DFT results

When the reaction Ru(hfac)2(CO)2* + H* → Ru(hfac)(CO)2* + Hhfac* on Ru(0001) precovered with 5.0 H per nm² (1.59 nm² cell, Hhfac: hexafluoroacetylacetone (enol), hfac: hexafluoroacetylacetonate) is calculated with r2SCAN+rVV10//rev-vdW-DF2 (remark: the same calculation in rev-vdW-DF2 missed its lab check on clean surfaces' barriers; the layer rearranges into a higher form than its reference, and a lower one may exist; the search may have missed a lower arrangement of the layer; DFT didn't follow the whole path; the clean surface's cell may differ in width; the clean surface's value is doubtful), the transition-state destabilization relative to the clean surface, both energies referenced to the gas (positive = less stable) is -0.42 eV. When the reaction Rh(C2H4)2(acac)* → Rh(CH3C(O)CHC(CH2)O)(C2H4)2* + H* on Rh(111) precovered with 5.1 C2H5 per nm² (1.57 nm² cell, acac: acetylacetonate) is calculated with r2SCAN+rVV10//rev-vdW-DF2 (remark: the same calculation in rev-vdW-DF2 missed its lab check on clean surfaces' barriers; the barrier may be too high, as the path starts above the reactants' lowest state; the slab's lower magnetic state isn't used; it binds differently on the clean surface), the transition-state destabilization relative to the clean surface, both energies referenced to the gas (positive = less stable) is 3.24 eV.